{"formula": "AlN", "case": "vacancy-magnesium pair (VN–MgAl), charge +1, spin 1/2, about Cs symmetry, nucleus: Al with 4 N at 1.84 to 1.90 Å, 3.16 Å from the atom with the most spin", "xc": "DD-PBE0 on HSE06 geometries", "²⁷Al CQ [MHz]": -4.39, "net spin within the atom's Voronoi cell [electrons]": 0.004}